Relaxed structures from a DFT study of interstitial Zn at the Sb core of the 90° Shockley partial in GaSb (F-43m)

They can include metastable forms and reference structures, such as a clean host or a free molecule. Learned potentials proposed many of the starting structures, and made any amorphous part.

The defect in the dipole's cell (Ga288Sb288Zn), relaxed in r2SCAN:
577
Lattice="21.2393 -21.3152 0.0118 23.7565 21.3152 -0.032 0 0 17.3492" pbc="T T T"
Sb 22.123 -18.207 0.01
Ga 24.598 -17.309 0.009
Sb 24.491 -14.653 0.007
Sb 16.978 -14.637 0.007
Ga 19.488 -13.751 0.011
Ga 26.957 -13.719 0.002
Sb 11.891 -11.075 0.016
Sb 19.444 -11.09 0.009
Sb 26.922 -11.078 0.001
Ga 21.952 -10.214 0.007
Sb 21.973 -7.557 0.009
Sb 29.427 -7.565 0
Ga 24.477 -6.675 0.007
Ga 31.92 -6.707 0.02
Ga 9.302 -6.615 0.015
Ga 16.986 -6.642 0.001
Sb 31.968 -4.057 0.032
Sb 9.211 -3.952 0.017
Sb 17.101 -3.983 -0.004
Sb 24.577 -4.021 0.009
Ga 4.147 -3.1 0.015
Ga 19.651 -3.109 0.004
Ga 27.076 -3.137 0.008
Sb 19.996 -0.462 0.004
Sb 27.412 -0.504 -0.007
Ga 1.23 0.45 0.031
Ga 22.506 0.454 -0.011
Sb 22.846 3.1 0.002
Sb 38.36 3.057 0.003
Sb 15.515 3.233 0
Ga 25.37 4.007 0.003
Ga 40.854 4.019 -0.014
Ga 17.993 4.053 0.003
Sb 18.066 6.685 0.006
Sb 25.499 6.664 -0.001
Sb 33.116 6.663 0.024
Ga 28.02 7.549 0.003
Ga 20.55 7.563 -0.002
Ga 35.651 7.553 -0.01
Sb 13.125 10.181 -0.017
Sb 20.575 10.209 0.001
Sb 28.062 10.213 -0.002
Ga 15.611 11.039 0.026
Ga 23.06 11.107 -0.009
Ga 30.577 11.107 0.011
Sb 23.023 13.763 -0.013
Sb 30.553 13.774 -0.007
Ga 18.056 14.571 -0.016
Ga 25.514 14.657 -0.015
Sb 25.41 17.314 -0.023
Ga 20.408 18.179 -0.019
Sb 3.772 -0.445 0.096
Ga 8.598 0.43 0.077
Ga 33.084 3.985 0.112
Sb 15.587 13.674 0.068
Ga 34.465 -3.263 0.178
Ga 14.942 0.675 0.342
Sb 34.971 -0.678 0.655
Ga 12.655 0.663 1.339
Sb 37.609 -0.652 1.905
Sb 13.225 -3.858 2.003
Sb 11.877 3.154 2.023
Sb 30.628 -11.1 2.146
Ga 13.173 -6.546 2.094
Ga 15.854 -3.046 2.144
Sb 31.055 -0.492 2.118
Ga 26.196 0.454 2.146
Ga 42.517 0.472 2.135
Ga 7.032 4.055 2.12
Ga 14.287 4.146 2.134
Ga 9.418 7.589 2.097
Sb 21.656 17.286 2.147
Ga 24.123 18.194 2.144
Sb 18.394 -18.192 2.175
Ga 20.883 -17.292 2.179
Sb 20.756 -14.641 2.175
Sb 28.191 -14.622 2.153
Ga 15.663 -13.792 2.177
Ga 23.249 -13.756 2.173
Sb 15.653 -11.104 2.169
Sb 23.203 -11.102 2.171
Ga 33.128 -10.29 2.161
Ga 10.623 -10.157 2.191
Ga 18.178 -10.208 2.18
Ga 25.692 -10.206 2.174
Sb 33.115 -7.665 2.168
Sb 25.714 -7.556 2.173
Sb 10.634 -7.461 2.178
Sb 18.209 -7.536 2.188
Ga 20.736 -6.662 2.181
Ga 28.209 -6.679 2.168
Sb 5.455 -3.964 2.192
Sb 20.854 -3.999 2.19
Sb 28.294 -4.025 2.169
Ga 38.001 -3.265 2.159
Ga 23.378 -3.101 2.179
Ga 30.785 -3.15 2.194
Ga 7.963 -3.018 2.229
Sb 16.405 -0.431 2.245
Sb 23.668 -0.447 2.179
Ga 18.895 0.444 2.206
Ga 5.084 0.458 2.248
Sb 4.597 3.101 2.167
Sb 19.144 3.099 2.175
Sb 26.612 3.093 2.164
Ga 29.19 3.943 2.186
Ga 36.939 3.865 2.16
Ga 21.639 3.999 2.174
Sb 29.3 6.626 2.154
Sb 36.889 6.574 2.151
Sb 21.762 6.654 2.168
Sb 14.352 6.756 2.169
Ga 31.837 7.519 2.209
Ga 16.847 7.556 2.176
Ga 24.26 7.56 2.167
Sb 16.857 10.187 2.189
Sb 24.304 10.219 2.164
Sb 31.864 10.212 2.179
Ga 19.331 11.085 2.17
Ga 26.807 11.117 2.163
Sb 19.292 13.73 2.167
Sb 26.787 13.78 2.158
Ga 21.765 14.633 2.158
Ga 29.293 14.687 2.165
Sb 23.777 20.852 2.155
Ga 35.588 -6.815 2.272
Sb 34.293 3.003 2.296
Sb 35.559 -4.183 2.366
Sb 7.674 -0.356 2.414
Ga 33.515 0.435 2.566
Sb 12.664 -0.379 3.87
Ga 12.077 -2.973 4.226
Sb 41.229 -0.465 4.237
Ga 38.654 0.449 4.186
Ga 10.673 4.107 4.222
Sb 22.132 -18.203 4.347
Ga 24.607 -17.304 4.349
Sb 16.974 -14.65 4.339
Sb 24.484 -14.656 4.342
Ga 19.486 -13.761 4.341
Ga 26.962 -13.768 4.337
Sb 19.449 -11.1 4.341
Sb 26.909 -11.123 4.337
Ga 29.39 -10.255 4.322
Ga 14.395 -10.157 4.327
Ga 21.958 -10.217 4.34
Sb 21.988 -7.559 4.341
Sb 29.381 -7.624 4.335
Sb 14.409 -7.464 4.302
Ga 31.88 -6.85 4.335
Ga 24.49 -6.661 4.339
Sb 31.876 -4.234 4.332
Sb 24.604 -4.005 4.339
Ga 4.115 -3.113 4.347
Ga 27.108 -3.113 4.335
Sb 3.757 -0.455 4.349
Sb 27.367 -0.458 4.321
Ga 29.862 0.431 4.261
Ga 1.25 0.46 4.325
Sb 15.434 3.099 4.278
Sb 22.858 3.102 4.342
Sb 38.323 3.095 4.311
Sb 8.206 3.229 4.323
Ga 17.921 3.979 4.338
Ga 25.384 4.007 4.338
Ga 40.846 4.005 4.302
Sb 18.037 6.632 4.341
Sb 10.657 6.735 4.25
Sb 25.514 6.67 4.33
Ga 20.524 7.529 4.335
Ga 35.63 7.51 4.331
Ga 13.129 7.599 4.337
Ga 28.04 7.554 4.319
Sb 13.12 10.221 4.342
Sb 20.561 10.181 4.332
Sb 28.089 10.231 4.322
Ga 23.046 11.09 4.333
Ga 30.608 11.152 4.336
Sb 23.013 13.746 4.327
Sb 30.618 13.839 4.326
Ga 18.053 14.597 4.342
Ga 25.501 14.642 4.322
Sb 25.388 17.298 4.314
Ga 20.41 18.199 4.308
Sb 11.882 -11.105 4.351
Ga 16.955 -6.608 4.354
Ga 9.387 -6.495 4.356
Sb 39.217 -4.07 4.353
Sb 17.039 -3.937 4.366
Sb 9.412 -3.786 4.358
Ga 19.612 -3.089 4.356
Sb 19.962 -0.441 4.437
Ga 15.147 0.428 4.393
Ga 22.502 0.454 4.386
Sb 30.438 3.048 4.371
Sb 33.093 6.593 4.401
Ga 15.62 11.03 4.364
Sb 15.604 13.658 4.402
Ga 34.285 -3.285 4.529
Ga 33.059 3.895 4.467
Ga 8.789 0.662 4.689
Sb 33.79 -0.688 5.038
Ga 11.07 0.652 5.694
Sb 31.154 -0.675 6.273
Sb 37.668 -0.503 6.42
Ga 42.492 0.455 6.414
Sb 11.818 3.14 6.371
Ga 9.431 7.573 6.44
Sb 18.364 -18.204 6.507
Ga 20.862 -17.307 6.512
Sb 20.744 -14.651 6.515
Sb 28.191 -14.613 6.521
Ga 23.24 -13.768 6.514
Ga 15.708 -13.741 6.506
Sb 15.676 -11.071 6.492
Sb 23.192 -11.112 6.513
Sb 30.633 -11.105 6.488
Ga 33.119 -10.251 6.522
Ga 10.623 -10.165 6.519
Ga 18.199 -10.196 6.507
Ga 25.682 -10.221 6.504
Sb 25.698 -7.572 6.51
Sb 33.109 -7.625 6.532
Sb 10.633 -7.469 6.52
Sb 18.23 -7.534 6.503
Ga 20.755 -6.658 6.508
Ga 28.191 -6.712 6.506
Ga 13.168 -6.552 6.492
Sb 28.252 -4.068 6.511
Sb 5.428 -3.998 6.506
Sb 20.876 -4.001 6.507
Sb 13.213 -3.861 6.482
Ga 30.744 -3.276 6.486
Ga 37.961 -3.169 6.5
Ga 23.403 -3.102 6.511
Ga 7.922 -3.046 6.505
Sb 23.742 -0.454 6.526
Ga 26.251 0.471 6.512
Sb 4.599 3.115 6.507
Sb 19.12 3.089 6.513
Sb 26.613 3.116 6.512
Ga 14.303 4.003 6.463
Ga 21.63 3.987 6.507
Ga 29.162 4.006 6.497
Ga 37.043 3.989 6.518
Ga 7.045 4.068 6.519
Sb 21.756 6.647 6.504
Sb 14.33 6.652 6.485
Sb 29.281 6.669 6.502
Sb 36.954 6.658 6.496
Ga 16.817 7.519 6.508
Ga 24.259 7.545 6.5
Ga 31.818 7.547 6.535
Sb 16.845 10.159 6.526
Sb 24.301 10.205 6.498
Sb 31.859 10.229 6.511
Ga 19.326 11.056 6.5
Ga 26.806 11.094 6.491
Sb 19.3 13.702 6.494
Sb 26.776 13.757 6.487
Ga 21.763 14.641 6.492
Ga 29.277 14.66 6.487
Sb 21.66 17.3 6.48
Ga 24.13 18.207 6.481
Sb 23.801 20.869 6.459
Ga 35.596 -6.803 6.574
Sb 35.565 -4.171 6.634
Ga 15.805 -3.006 6.558
Sb 7.335 -0.432 6.611
Ga 4.856 0.454 6.555
Ga 18.656 0.45 6.594
Sb 34.524 3.059 6.631
Sb 16.057 -0.346 6.744
Ga 35.235 0.48 6.918
Sb 11.069 -0.41 8.202
Ga 38.9 0.432 8.547
Sb 14.445 -7.513 8.638
Sb 39.215 -4.103 8.64
Ga 11.709 -3.002 8.551
Sb 27.547 -0.458 8.611
Sb 41.385 -0.468 8.619
Ga 30.136 0.446 8.554
Sb 30.478 3.089 8.63
Ga 10.686 4.087 8.558
Sb 10.648 6.713 8.608
Ga 13.132 7.555 8.649
Sb 25.41 17.314 8.65
Ga 20.408 18.182 8.649
Sb 22.125 -18.206 8.681
Ga 24.6 -17.308 8.683
Sb 24.492 -14.652 8.681
Sb 16.979 -14.636 8.68
Ga 19.489 -13.748 8.685
Ga 26.958 -13.719 8.677
Sb 11.883 -11.091 8.691
Sb 19.448 -11.086 8.683
Sb 26.923 -11.077 8.676
Ga 14.408 -10.19 8.665
Ga 21.958 -10.205 8.681
Ga 29.414 -10.21 8.656
Sb 29.428 -7.565 8.674
Sb 21.986 -7.546 8.684
Ga 24.494 -6.656 8.681
Ga 31.919 -6.703 8.696
Ga 9.302 -6.615 8.688
Ga 16.984 -6.645 8.675
Sb 31.965 -4.052 8.699
Sb 9.211 -3.952 8.691
Sb 17.102 -3.984 8.671
Sb 24.612 -3.996 8.684
Ga 4.147 -3.099 8.688
Ga 19.653 -3.108 8.68
Ga 27.124 -3.1 8.68
Sb 20.002 -0.461 8.681
Ga 1.231 0.45 8.704
Ga 22.515 0.454 8.667
Sb 8.269 3.108 8.658
Sb 22.853 3.101 8.679
Sb 38.357 3.063 8.669
Sb 15.514 3.233 8.676
Ga 33.078 3.915 8.736
Ga 25.379 4.008 8.681
Ga 40.852 4.02 8.657
Ga 17.991 4.055 8.68
Sb 33.101 6.609 8.691
Sb 18.066 6.686 8.68
Sb 25.5 6.666 8.676
Ga 35.632 7.529 8.662
Ga 20.549 7.564 8.673
Ga 28.02 7.552 8.672
Sb 13.125 10.182 8.659
Sb 20.574 10.21 8.674
Sb 28.062 10.215 8.669
Ga 15.612 11.035 8.692
Ga 23.06 11.108 8.666
Ga 30.577 11.109 8.678
Sb 15.589 13.668 8.727
Sb 23.024 13.763 8.661
Sb 30.553 13.776 8.664
Ga 18.056 14.571 8.654
Ga 25.515 14.657 8.657
Sb 3.772 -0.445 8.77
Ga 8.598 0.43 8.751
Ga 34.466 -3.265 8.851
Ga 14.938 0.676 9.019
Sb 34.985 -0.683 9.341
Ga 12.652 0.665 10.015
Sb 37.619 -0.66 10.584
Sb 13.226 -3.856 10.676
Sb 11.875 3.156 10.699
Sb 18.4 -18.192 10.842
Sb 20.758 -14.639 10.848
Sb 28.191 -14.622 10.828
Ga 15.666 -13.789 10.849
Ga 23.251 -13.754 10.847
Sb 15.656 -11.102 10.843
Sb 23.206 -11.099 10.845
Sb 30.627 -11.099 10.822
Ga 33.125 -10.286 10.836
Ga 25.695 -10.202 10.848
Sb 33.113 -7.66 10.846
Sb 25.719 -7.55 10.848
Ga 28.213 -6.671 10.842
Ga 13.174 -6.543 10.766
Sb 28.311 -4.015 10.849
Ga 38.018 -3.273 10.828
Ga 23.392 -3.096 10.85
Ga 15.854 -3.044 10.816
Sb 31.112 -0.485 10.806
Sb 23.719 -0.445 10.834
Ga 26.271 0.455 10.784
Ga 42.518 0.471 10.805
Sb 4.596 3.101 10.842
Sb 19.146 3.101 10.849
Sb 26.64 3.101 10.839
Ga 36.946 3.867 10.829
Ga 21.642 4 10.848
Ga 29.21 3.979 10.817
Ga 7.032 4.055 10.795
Ga 14.286 4.148 10.809
Sb 36.893 6.576 10.823
Sb 21.762 6.656 10.843
Sb 29.3 6.654 10.833
Sb 14.352 6.757 10.844
Ga 9.418 7.59 10.772
Ga 16.847 7.559 10.85
Ga 24.261 7.561 10.844
Sb 24.304 10.22 10.839
Sb 31.866 10.221 10.844
Ga 19.331 11.085 10.843
Ga 26.807 11.12 10.835
Sb 19.292 13.73 10.838
Sb 26.786 13.782 10.831
Ga 21.765 14.634 10.831
Ga 29.293 14.688 10.837
Sb 21.655 17.287 10.818
Ga 24.123 18.193 10.817
Sb 23.777 20.852 10.828
Ga 20.887 -17.291 10.85
Ga 10.625 -10.152 10.861
Ga 18.18 -10.205 10.854
Sb 10.635 -7.457 10.851
Sb 18.213 -7.533 10.861
Ga 35.596 -6.84 10.934
Ga 20.742 -6.658 10.854
Sb 5.454 -3.964 10.866
Sb 20.864 -3.995 10.862
Ga 30.806 -3.146 10.876
Ga 7.962 -3.017 10.903
Sb 16.405 -0.429 10.918
Ga 18.895 0.446 10.879
Ga 5.083 0.459 10.922
Sb 34.306 3.007 10.948
Ga 31.839 7.533 10.86
Sb 16.855 10.19 10.861
Sb 35.588 -4.217 11.012
Sb 7.674 -0.355 11.089
Ga 33.575 0.436 11.278
Sb 12.664 -0.378 12.545
Ga 12.077 -2.972 12.899
Sb 41.237 -0.466 12.911
Ga 29.844 0.435 12.918
Ga 38.664 0.442 12.862
Ga 10.672 4.108 12.897
Sb 10.657 6.736 12.925
Sb 22.132 -18.202 13.02
Ga 24.607 -17.303 13.024
Sb 24.485 -14.655 13.017
Sb 16.979 -14.648 13.011
Ga 19.49 -13.759 13.015
Ga 26.963 -13.765 13.011
Sb 11.89 -11.084 13.024
Sb 19.451 -11.099 13.015
Sb 26.91 -11.12 13.012
Ga 21.96 -10.217 13.014
Ga 29.392 -10.248 12.997
Ga 14.403 -10.145 13
Sb 21.989 -7.559 13.015
Sb 29.384 -7.615 13.012
Sb 14.413 -7.455 12.975
Ga 31.88 -6.832 13.013
Ga 24.49 -6.662 13.015
Ga 16.96 -6.603 13.027
Ga 9.387 -6.492 13.029
Sb 31.912 -4.213 13.015
Sb 39.222 -4.077 13.028
Sb 24.605 -4.008 13.015
Sb 17.043 -3.932 13.037
Sb 9.412 -3.783 13.031
Ga 4.114 -3.114 13.022
Ga 19.615 -3.085 13.024
Ga 27.11 -3.123 13.015
Sb 3.756 -0.456 13.024
Sb 27.364 -0.471 12.995
Ga 1.249 0.46 12.998
Ga 22.523 0.452 13.037
Sb 15.434 3.099 12.952
Sb 22.866 3.102 13.011
Sb 30.443 3.068 13.048
Sb 38.344 3.092 12.97
Sb 8.205 3.228 12.998
Ga 17.92 3.982 13.011
Ga 25.393 4.003 13.008
Ga 40.863 4.007 12.972
Sb 18.035 6.636 13.016
Sb 25.517 6.668 13.005
Ga 20.523 7.531 13.009
Ga 35.65 7.539 12.998
Ga 13.129 7.6 13.011
Ga 28.037 7.569 12.997
Sb 13.119 10.222 13.016
Sb 20.56 10.183 13.007
Sb 28.087 10.241 12.997
Ga 15.621 11.028 13.04
Ga 23.045 11.091 13.007
Ga 30.608 11.156 13.007
Sb 23.011 13.747 13.001
Sb 30.619 13.842 12.999
Ga 18.056 14.592 13.016
Ga 25.5 14.642 12.997
Sb 25.386 17.297 12.989
Ga 20.413 18.197 12.982
Sb 19.976 -0.44 13.099
Ga 15.148 0.429 13.066
Ga 33.102 3.978 13.099
Sb 33.105 6.659 13.063
Sb 15.606 13.653 13.077
Ga 34.358 -3.328 13.182
Ga 8.788 0.662 13.364
Sb 33.855 -0.768 13.666
Ga 11.069 0.652 14.369
Sb 31.154 -0.615 14.969
Sb 11.818 3.14 15.045
Sb 37.686 -0.514 15.096
Ga 42.494 0.453 15.091
Ga 14.303 4.003 15.137
Ga 9.43 7.574 15.115
Sb 23.802 20.868 15.134
Sb 18.366 -18.206 15.183
Ga 20.863 -17.308 15.188
Sb 20.744 -14.651 15.189
Sb 28.19 -14.613 15.195
Ga 23.24 -13.768 15.188
Ga 15.723 -13.729 15.18
Sb 15.682 -11.06 15.165
Sb 23.193 -11.112 15.187
Sb 30.633 -11.104 15.162
Ga 33.118 -10.25 15.196
Ga 10.624 -10.156 15.193
Ga 18.204 -10.191 15.181
Ga 25.683 -10.219 15.178
Sb 25.699 -7.57 15.186
Sb 33.11 -7.624 15.205
Sb 10.634 -7.462 15.194
Sb 18.231 -7.53 15.177
Ga 20.754 -6.658 15.181
Ga 28.193 -6.701 15.183
Ga 13.17 -6.547 15.166
Sb 28.265 -4.056 15.194
Sb 5.428 -4 15.181
Sb 20.871 -4.001 15.178
Sb 13.214 -3.858 15.156
Ga 30.767 -3.259 15.171
Ga 37.972 -3.179 15.18
Ga 23.395 -3.103 15.181
Ga 7.922 -3.047 15.179
Ga 15.808 -3.004 15.23
Sb 23.73 -0.455 15.192
Ga 4.855 0.453 15.23
Ga 26.237 0.459 15.191
Zn 32.067 1.914 15.238
Sb 4.597 3.115 15.183
Sb 19.121 3.089 15.183
Sb 26.609 3.108 15.189
Ga 21.632 3.985 15.175
Ga 29.147 4.026 15.18
Ga 37.121 4.022 15.18
Ga 7.043 4.068 15.194
Sb 21.756 6.646 15.177
Sb 14.33 6.652 15.159
Sb 29.282 6.685 15.177
Sb 36.966 6.685 15.167
Ga 16.816 7.521 15.185
Ga 24.259 7.545 15.173
Ga 31.82 7.566 15.212
Sb 16.844 10.162 15.206
Sb 24.3 10.205 15.172
Sb 31.858 10.243 15.186
Ga 19.325 11.056 15.176
Ga 26.805 11.097 15.17
Sb 19.299 13.702 15.172
Sb 26.775 13.758 15.164
Ga 21.763 14.641 15.167
Ga 29.278 14.658 15.163
Sb 21.658 17.299 15.158
Ga 24.129 18.206 15.157
Ga 35.602 -6.816 15.256
Sb 35.581 -4.189 15.324
Sb 7.334 -0.432 15.286
Ga 18.664 0.45 15.259
Sb 34.554 3.095 15.319
Sb 16.063 -0.345 15.414
Ga 35.254 0.474 15.558
Sb 11.069 -0.41 16.877
Ga 11.71 -3.002 17.226
Ga 29.963 0.374 17.226
Ga 38.907 0.427 17.22
Ga 10.687 4.087 17.233
Ga 14.415 -10.181 17.34
Ga 29.413 -10.21 17.33
Sb 14.448 -7.506 17.312
Sb 39.214 -4.104 17.328
Sb 41.391 -0.47 17.299
Sb 8.269 3.108 17.332
Sb 30.48 3.064 17.294
Sb 10.649 6.713 17.282
Ga 13.133 7.555 17.323
